First-principles data

| compound | symmetry | case | functional | result |
|---|---|---|---|---|
| ordered PdAl0.5Ga0.5 | P4/mmm, #123 | 3 + 3 superlattice | PET-OMat-S (machine-learned potential) | bulk modulus 136 GPa |
| HfTiO | P2/m, #10 | 1 + 1 superlattice | DFT (PBEsol) | volume 14 Å³ per atom |
| Cr2Ga | I4/mmm, #139 | - | DFT (r2SCAN) | volume 12 Å³ per atom |
| ordered AlP0.5Sb0.5 | R-3m, #166 | - | SevenNet-l3i5 (machine-learned potential) | formation energy -0.1 eV per atom |